{"formula": "A15 Nb3Sn", "sg": "Pm-3n", "case": "Ti substituting for Sn, 1 in 8", "xc": "r²SCAN", "length of lattice vector a [angstrom]": 5.294, "average bond length at the dopant site (12 nearest neighbors) [angstrom]": 2.923, "volume change per atom [%]": -0.585}
{"formula": "Zn5SSe2Te2 (010)", "sg": "Cm", "case": "slab thickness = 8.2 Å", "xc": "SOGGA", "ionization potential [eV]": 5.44}
{"formula": "Ca4SnGeTe6", "sg": "C2/m", "xc": "vdW-DF2", "remark": "doubtful", "CBM effective mass [m₀]": 0.15}
{"formula": "SrRhNiGa2", "sg": "I-4m2", "xc": "GGA-PBEsol", "average volume per atom [Å3/atom]": 18.1}
{"formula": "Ir2Pt", "sg": "I4/mmm", "case": "Ni substituting for Pt, 1 in 9", "xc": "HSE", "density of states within about 0.4 eV of the Fermi energy [states/eV per atom]": 0.786, "spin polarization P close to the Fermi level [%]": 5.01, "highest spin magnetic moment among all atomic sites [μ_B]": 1.248}
{"formula": "Ag5Al3 (100)", "sg": "C2/m", "case": "slab thickness = 13.9 Å", "xc": "r²SCAN", "specific surface energy [J/m²]": 0.88}
{"formula": "SnSiGe2", "sg": "Pmm2", "case": "neutral Ge vacancy (site 3 of 6), 32-atom cell", "xc": "HSE", "remark": "doubtful", "net spin magnetic moment per cell [μ_B]": 0.000}
{"formula": "FePd6Cu2", "sg": "Fmmm", "xc": "r²SCAN", "density of states within about 0.4 eV of the Fermi energy [states/eV per atom]": 0.623, "spin polarization P close to the Fermi level [%]": -29.77, "highest spin magnetic moment among all atomic sites [μ_B]": 3.496}
{"formula": "VSn4S5Se5", "sg": "P3m1", "case": "neutral Vac_Sn (site 3 of 4), 45 atoms/cell", "xc": "rVV10", "density of states within about 0.4 eV of the Fermi energy [states/eV per atom]": 0.522, "spin polarization P close to the Fermi level [%]": 29.35, "net spin magnetic moment per cell [μ_B]": 3.911}
{"formula": "ZnMn3O7", "sg": "R-3", "xc": "DD-PBE0", "remark": "not the ground state", "theoretical widest band gap in the vicinity of the Fermi level [eV]": 2.982, "theoretical HOMO-LUMO energy gap ΔE_HL [eV]": 2.982, "highest spin magnetic moment among all atomic sites [μ_B]": 2.652}
{"formula": "MoSi7C8", "sg": "I-4m2", "case": "Ge_Si (site 1 of 2), on 1 of 14 sublattice sites", "xc": "TM", "density of states within about 0.4 eV of the Fermi energy [states/eV per atom]": 0.147, "spin polarization P close to the Fermi level [%]": 22.04, "net spin magnetic moment per cell [μ_B]": 3.764, "highest spin magnetic moment among all atomic sites [μ_B]": 1.376}
{"formula": "Pb2SSe (110)", "sg": "I4_1/amd", "case": "slab thickness = 8.5 Å", "xc": "GGA-PBEsol", "specific surface energy [J/m²]": 0.35}
{"formula": "CdGa2SiO6", "sg": "P-3m1", "case": "neutral Si-on-Ga antisite, 40-atom cell", "xc": "r²SCAN", "average nearest-neighbor outward relaxation at the defect site [angstrom]": -0.190, "maximum host-atom displacement Δr_max [angstrom]": 0.243}
{"formula": "Ba3Pb5", "sg": "Cmcm", "case": "Ag_Pb (11-fold site), on 1 of 20 sublattice sites", "xc": "vdW-DF3-opt1", "remark": "doubtful: it includes the strain energy of another functional's geometry", "substitutional energy [eV]": 0.91}
{"formula": "Li2UN2 (11-20)", "sg": "P-3m1", "case": "slab thickness = 3.4 Å", "xc": "PBEsol+SOC", "density of states within about 0.2 eV of the Fermi energy [states/eV per atom]": 1.065, "highest spin magnetic moment among all atomic sites [μ_B]": 1.033, "magnitude of the largest atomic orbital magnetic moment [μ_B]": 0.898}
{"formula": "Pb3P2Se6", "sg": "P-3", "xc": "HSE", "theoretical energy gap [eV]": 1.28}
{"formula": "Ga2AlP3", "sg": "Pm", "case": "Sn_Al (site 1 of 2), on 1 of 4 sublattice sites", "xc": "r²SCAN", "substitutional energy [eV]": 2.51}
{"formula": "ZnFePO5", "sg": "P-1", "xc": "MS-B86bl", "highest spin magnetic moment among all atomic sites [μ_B]": 4.042}
{"formula": "GdPd2O4", "sg": "I4_1/a", "case": "neutral C_i, 28 atoms/cell", "xc": "BEEF-vdW", "density of states within about 0.4 eV of the Fermi energy [states/eV per atom]": 0.276, "spin polarization P close to the Fermi level [%]": 3.32, "net spin magnetic moment per cell [μ_B]": 27.88, "highest spin magnetic moment among all atomic sites [μ_B]": 6.752}
{"formula": "2H-MoSe2", "case": "Pd_Mo, on 1 of 8 sublattice sites", "xc": "mBEEF", "remark": "doubtful: it includes the strain energy of another functional's geometry", "substitutional energy [eV]": 3.48}
{"formula": "Ga5Al2Sb7", "sg": "P1", "case": "Pb_Ga (site 1 of 3), on 1 of 10 sublattice sites", "xc": "GGA-PBEsol", "substitutional energy [eV]": 1.12}
{"formula": "Nb4Pt (100)", "sg": "Fmmm", "case": "slab thickness = 5.2 Å", "xc": "r²SCAN", "work function φ [eV]": 3.89}
{"formula": "Cu2Zn3HgB2Se8", "sg": "C2", "xc": "HSE", "theoretical energy gap [eV]": 1.63}
{"formula": "Ca4S3 (10-11)", "sg": "R-3m", "case": "slab thickness = 3.4 Å", "xc": "r²SCAN", "density of states within about 0.2 eV of the Fermi energy [states/eV per atom]": 0.416}